Computed values

| Compound | Symmetry | System | Method | Remark | Result |
|---|---|---|---|---|---|
| Ge2STe | - | freestanding sheet | DFT-LDA | doubtful | electron affinity 3.8 eV |
| scheelite-type CsTcO4 | I41/a | (001) surface, 7.0 Å film | DFT (PBEsol) | - | surface energy 0.1 J/m² |
| cubic Ba2TaRuO6 | Fm-3m | In atom occupying a Ta lattice site, on 1 of 4 sublattice sites | MACE-MPA-0 (machine-learned potential) | - | substitution energy 5.6 eV |
| (100)-oriented monoclinic Mn3Co2 surface | C2/m | 8.2 Å thin film | r2SCAN meta-GGA | doubtful | density of states within about 0.2 eV of the Fermi level 1.459 states/eV per atom |
| CdSnAsSb | Cc | - | DFT (PBEsol) | - | lowest optical phonon at the zone centre (negative if imaginary) 34.22 cm⁻¹ |
| (11-20)-oriented hexagonal SrPt2Si surface | P6_222 | 7.2 Å thin film | r2SCAN meta-GGA | - | density of states within about 0.2 eV of the Fermi level 0.484 states/eV per atom |
| (001)-oriented monoclinic TiVO4 surface | C2/m | 18.5 Å thin film | AM05 | doubtful: it includes the strain energy of another functional's geometry | surface energy 0.7 J/m² |
| orthorhombic YCuO3 | Pnma | Hf atom occupying an Y lattice site, on 1 of 8 sublattice sites | r2SCAN meta-GGA | doubtful: the moment doesn't fit the electron count, so bands are partly filled on this k-mesh | net spin moment of the cell 0.852 μB; largest spin moment on one atom 0.089 μB |
| (101)-oriented tetragonal RuCuAl4 surface | P4/nbm | 11.7 Å thin film | DFT (PBEsol) | - | calculated band gap 0.0 eV |
| trigonal Hf3ZrSe3Te5 | P3m1 | - | HSE06+D3(BJ) | - | density of states within about 0.4 eV of the Fermi level 0.129 states/eV per atom |
| ZrAu2Al2 | P4/nmm | (100) surface, 6.1 Å film | DFT-LDA | - | density of states within about 0.2 eV of the Fermi level 0.655 states/eV per atom |
| triclinic Ga2Al2NP3 | P1 | neutral Ga vacancy (next to 4 P), 32 atoms/cell | r2SCAN meta-GGA | - | mean outward shift of the defect site's first shell of neighbours -0.247 Å; largest shift of a host atom 0.368 Å |
| tetragonal Hf4CuZn | P4/mcc | neutral Cu vacancy, 24-atom cell, chemical potentials of the pure elements | DFT (PBEsol) | - | formation energy 1.4 eV |
| Mn2Fe3Pt3Ni8 | Pm | Mo substituting for Mn (next to 1 Fe, 1 Mn, 8 Ni and 2 Pt), 1 in 4 | SOGGA | - | density of states within about 0.4 eV of the Fermi level 0.985 states/eV per atom; spin polarisation near the Fermi level -24.71 %; net spin moment of the cell 35.62 μB; largest spin moment on one atom 3.331 μB |
| (100)-oriented tetragonal U2Fe2Sn surface | P4/mbm | 3.6 Å thin film | DFT (PBEsol) | doubtful | mean distance to the nearest neighbour 2.378 Å; distance between the film's outermost nuclei 2.480 Å; shortest distance between two atoms 2.356 Å |
| InGa4As2Sb3 | I-4m2 | (100) surface, 6.4 Å film | HSE06 hybrid DFT | doubtful: it includes the strain energy of another functional's geometry | surface energy 0.5 J/m² |
| (110)-oriented tetragonal Hf2TiRh3 surface | P4/mmm | 8.7 Å thin film | HSE06 hybrid DFT | - | calculated band gap 0.0 eV |
| (100)-oriented tetragonal SrCo2PAs surface | I4mm | 7.6 Å thin film | DFT-LDA | - | work function 4.2 eV |
| Pb7S5Se2 | P-1 | (010) surface, 8.5 Å film | HSE06 hybrid DFT | - | surface energy 0.4 J/m² |
| monoclinic Rb2Na2Pb4SbAs3 | Cm | - | DFT (PBEsol) | - | transverse speed of sound in a polycrystal 1.418 km/s; elastic Debye temperature 147.6 K |
| rhombohedral Ba2PtPdGa6 | R-3m | - | r²SCAN+rVV10+SOC | - | density of states within about 0.4 eV of the Fermi level 0.262 states/eV per atom |
| rhombohedral Ti3VTe8 | R-3m | - | PBEsol+DMFT | - | calculated band gap 0.0 eV |
| trigonal In3NP2 | P3m1 | neutral In vacancy (site 4 of 6), 36 atoms/cell | vdW-DF | - | calculated gap between filled and empty levels 0.000 eV |
| hexagonal Ti2NiAl3 | P6_3/mmc | - | DFT (PBEsol) | - | volume 15 Å³ per atom |